According to optB86b-vdW, Pt substituting for Pd in sudburyite (PdSb) (space group P63/mmc) (1 in 16) has a mean density of states in a window of roughly ±0.4 eV centred on E_F of 0.468 states/eV per atom.

At the PET-OMat-S+D3(BJ) (machine-learned potential) level, a bismuth-for-hafnium substitution in HfZr₂S₆ (space group P3̄m1, trigonal) (substituted fraction x = 1/4) shows a ΔE_sub of 4.92 eV.

At the DFT-r2SCAN level, C substituting for N (site 7 of 8) in GeSi5N8 (space group Pm) (12.5% C) shows a total spin moment m_s of the cell of 1 μB and a maximum site-projected spin moment of 0.381 μB.

According to MACE-MPA-0 (machine-learned potential), a sheet of Sc3BiSb4Se4Te8 has a formation energy from the elements of -0.66 eV/atom.